Compound	Symmetry	Case	experiment	Method	Remark	Result
CaC2-type LuC₂	-	(100) face, 5.3 Å thin film	-	revPBE+D3(BJ)	-	mean density of states in a window of roughly ±0.2 eV centred on EF 0.314 states/eV per atom
intermetallic Ag₂In₅	C2/m	-	-	PBEsol	-	mean density of states in a window of roughly ±0.2 eV centred on EF 0.390 states/eV per atom
intermetallic CaBi₂	-	(001) thin film, approx. thickness 9 Å, La instead of the outermost Ca	-	LDA (VWN)	doubtful	mean density of states in a window of roughly ±0.2 eV centred on EF 0.549 states/eV per atom
zinc-blende GaBi	F-43m	(110) surface, 11.2 Å film	-	RPBE	doubtful	mean density of states in a window of roughly ±0.2 eV centred on EF 0.045 states/eV per atom
LiAg3Pd2H4	Amm2	-	-	r2SCAN	-	mean density of states in a window of roughly ±0.2 eV centred on EF 0.113 states/eV per atom
PdNiSi2	Pmc21	-	-	r2SCAN	-	mean density of states in a window of roughly ±0.2 eV centred on EF 0.236 states/eV per atom
HfZrSe₃Te	Pm	-	-	r²SCAN+rVV10	doubtful	mean density of states in a window of roughly ±0.2 eV centred on EF 0.068 states/eV per atom
L10 NiFe	P4/mmm	-	Fe0.5Ni0.5 (alloy, Fm-3m): ordered moment 2.6 μB (for Fe, neutron diffraction and magnetometry)	r2SCAN	-	mean density of states in a window of roughly ±0.2 eV centred on EF 0.549 states/eV per atom; Fermi velocity averaged over the Fermi surface 5.647 10⁵ m/s; spin polarization near EF -52.81 %; largest local magnetic moment (spin contribution) 2.897 μ_B
VTaC2	P4/mmm	-	-	PBE	-	mean density of states in a window of roughly ±0.2 eV centred on EF 0.508 states/eV per atom; Fermi velocity averaged over the Fermi surface 5.149 10⁵ m/s; shear modulus (VRH average) 215.0 GPa; Hill-averaged Young's modulus 523.2 GPa; single-crystal elastic constant C11 588.9 GPa; single-crystal elastic constant C12 219.6 GPa
L11 CuNi	-	(112̄0) face, 5.0 Å thin film	-	PBE	doubtful	mean density of states in a window of roughly ±0.2 eV centred on EF 1.382 states/eV per atom
LiFeP	P4/nmm	(100) surface, 9.1 Å film	-	LDA	doubtful	mean density of states in a window of roughly ±0.2 eV centred on EF 0.694 states/eV per atom
hexagonal GaTe	P6₃/mmc	-	-	PBE+D3(BJ)	-	mean density of states in a window of roughly ±0.2 eV centred on EF 0.019 states/eV per atom
FeNiP4	P2/m	-	-	r2SCAN	-	mean density of states in a window of roughly ±0.2 eV centred on EF 0.144 states/eV per atom; spin polarization near EF 16.28 %; largest local magnetic moment (spin contribution) 0.713 μ_B
MoP	P-6m2	(11-20) surface, 9.6 Å film	-	MS2	-	mean density of states in a window of roughly ±0.2 eV centred on EF 0.841 states/eV per atom
intermetallic Ru₂CoPtAl₄	P4/mmm	(110) face, 8.4 Å thin film	-	r2SCAN	-	mean density of states in a window of roughly ±0.2 eV centred on EF 0.541 states/eV per atom
Pt2Si3	P63/mmc	(0001) surface, 18.1 Å film	-	PBEsol	-	mean density of states in a window of roughly ±0.2 eV centred on EF 0.305 states/eV per atom